First-principles data

rev-vdW-DF2 predicts that a 6-layer stack of BN in Ab Bc Ab Bc Ca Bc stacking (stacking written from the bottom layer up, anion sites capitalized) (remark: not checked against measurements) has a separation of the closest atomic planes of layers 1 and 2 (numbered bottom to top) of 3.272 Å, a separation of the closest atomic planes of layers 2 and 3 (numbered bottom to top) of 3.258 Å, a separation of the closest atomic planes of layers 3 and 4 (numbered bottom to top) of 3.257 Å, a separation of the closest atomic planes of layers 4 and 5 (numbered bottom to top) of 3.261 Å and a separation of the closest atomic planes of layers 5 and 6 (numbered bottom to top) of 3.272 Å.
DFT-PBEsol predicts that Lu-doped wurtzite GaN with Lu on 33.3% of cation sites ((0001) epitaxial film, biaxial strain of +1%, alloy modelled by one Ga32Lu16N48 SQS, spatially uniform P reversal passing through hexagonal BN-like layers) (remark: the same calculation in r2SCAN+rVV10 missed its lab check; real films switch at far lower fields) has an intrinsic coercive field from the maximum slope of the switching path, forward of 23.3 MV/cm and a backward intrinsic coercive field (maximum-slope estimate from the switching path) of 23.3 MV/cm.